{"formula": "polar orthorhombic (Pca21) HfO2 with C on 3.12% of the cation sites", "case": "stress-free, one Hf31CO64 SQS, monodomain, 1 = long axis, 3 = polarization direction with fluorite as the nonpolar reference", "xc": "LDA", "remark": "not checked against measurements", "piezoelectric coefficient e33 [C m⁻²]": -1.14, "piezoelectric coefficient e31 [C m⁻²]": -1.12, "piezoelectric coefficient e32 [C m⁻²]": -1.19, "piezoelectric coefficient e15 [C m⁻²]": -0.15, "piezoelectric coefficient e24 [C m⁻²]": 0.59}
{"formula": "low-density a-InGaZnO4 (5.24 g/cm³) with interstitial O", "case": "site with a peroxide configuration at q = 0, O–Ga and O–Zn bonds of 1.89 and 2.11 Å on one O and 1.93 and 2.18 Å on the other, respectively", "xc": "HSE06", "remark": "a learned potential made the glass; not checked against measurements, and a related check on crystals missed; the RPA puts such levels lower in energy; one site in one model", "E_CBM - E(0/2−) [eV]": 1.09}
{"formula": "Ge(100)-(2×1), with one OH and one H on each dimer, and every OH on the same side of the row", "case": "band of the symmetric Si-C stretch of CH3 bonded to Si (one mode per cell) at the reacting site after the step O-H* + SiMe3(NMe2) → O-SiMe3* + HNMe2, 1.3 nm² cell", "xc": "r²SCAN+rVV10", "remark": "not checked against measurements; this method's intensities are noisy on Si and Ge, and weak ones by twofold or more; the product may have lower forms", "IIR per cell (E ⊥ surface) [km/mol]": 0.0}
{"formula": "cubic diamond (C)", "case": "interstitial iron (Fe_i), defect charge +1, spin magnetic moment 1 μB", "xc": "PBEsol (partly with r²SCAN force constants) + T-matrix", "remark": "not checked against measurements; leaves out scattering by the defect's spin or reorientation; from a small supercell, whose images affect the defect strongly", "phonon-scattering resonance frequency f_res [THz]": 7.5}
{"formula": "diffusion of the Ti self-interstitial along the coincidence interface of C54 TiSi2(001) with bcc Ta(110)", "case": "matched at 6:15 surface cells, rotated by 10.7°, Ta strained by 1.6% and 0.2%, with a the shortest axis and c the longest", "xc": "RPBE", "remark": "the same calculation in r2SCAN missed its lab check; an idealized interface", "energy barrier to migration along [110] [eV]": 2.39, "Ea for in-plane migration perpendicular to [110] [eV]": 2.39}
{"formula": "a-HfO2 with an OH site density of 6.7 sites/nm²", "case": "reaction [C5H9O2]* + Hf(NMe2)4 → NMe2* + [C5H9O2]Hf(NMe2)3* (Hf(NMe2)4 = tetrakis(dimethylamido)hafnium) at a full inhibitor layer of pivalic acid (bound by tBuCOOH + OH* → C5H9O2* + H2O; 3.3 per nm²), 1.19 nm² surface unit cell", "xc": "HSE06-D3(BJ)//r²SCAN+rVV10", "remark": "not checked against measurements; a higher saddle may lie on the way; an unconfirmed saddle; one patch of a glass that a learned potential made", "transition-state energy relative to the separated reactants [eV]": 1.29, "activation energy from the adsorbed state [eV]": 1.95}
{"formula": "AlCl3 on the bare (101) surface of anatase TiO2", "case": "molecular adsorption, coverage 0.86 nm⁻²", "xc": "HSE06-D3//r²SCAN+rVV10", "remark": "not checked against measurements", "binding energy relative to ½ Al2Cl6 (negative = more stable than ½ Al2Cl6) [eV]": -2.15}
{"formula": "reaction Ti(NH3)CpCl2* → Ti(HCl)(NH2)CpCl* on N/Ti-terminated TiN(100)", "xc": "harmonic transition-state theory on optB88-vdW//rev-vdW-DF2", "remark": "the same calculation in rev-vdW-DF2 missed its lab check on barriers; only an estimate, as no saddle converged", "log10 k_fwd (s⁻¹) at 200 °C": -13.5, "log10 k_fwd (s⁻¹) at 300 °C": -8.7, "log10 k_fwd (s⁻¹) at 400 °C": -5.3}
{"formula": "Rh(acac)(CO)2 adsorbed on Rh(111) precovered with 23.5 B per nm²", "case": "1.57 nm² cell, acac: acetylacetonate", "xc": "rev-vdW-DF2", "remark": "the surface itself rearranges; the layer has a lower arrangement that the search missed; the search may have missed a lower arrangement of the layer", "shortest Rh–B bond length between adsorbate and surface [Å]": 2.18, "shortest C–B bond length between adsorbate and surface [Å]": 1.55, "shortest O–B bond length between adsorbate and surface [Å]": 1.39, "longest carbon-carbon bond length in the adsorbate [Å]": 1.54, "max. Rh-O bond length (adsorbate) [Å]": 2.21, "max. C-O bond length (adsorbate) [Å]": 1.50}
{"formula": "amorphous multicomponent oxide with In, Ga and Zn cations in a mole ratio of 10:1:1", "case": "O atom (bonded to 4 In; 3.94 Å from the defect) at an O vacancy holding one H (charge +1; as H on metal; the missing O was bonded to 4 In; nearest metals In at 2.0 Å, In at 2.3 Å, In at 2.6 Å, In at 2.7 Å and Ga at 3.4 Å)", "xc": "LAK on r²SCAN geometries", "remark": "such values missed their lab check; a learned potential made the glass", "C_Q(¹⁷O) [MHz]": 2.28}
{"formula": "Al", "sg": "Fm-3m, no. 225", "case": "random distribution of P on the Al sublattice, 2.9 defects per 100 lattice sites", "xc": "r²SCAN on PBEsol geometries", "approximate percentage of the projected density of states at EF on Al atoms [%]": 95, "approximate percentage of the projected density of states at EF on P atoms [%]": 5}
{"formula": "N-doped amorphous In-Zn-O (one N_O, In:Zn = 2:1)", "case": "O site, original bond lengths 1.98 Å (Zn) and 2.12, 2.12, 2.59 Å (In)", "xc": "HSE06 (relaxed in HSE06)", "remark": "a learned potential made the glass; not checked against measurements, and a related check on crystals missed; the RPA puts such levels lower in energy; one site in one model", "E_CBM - E(+/−) [eV]": 0.55}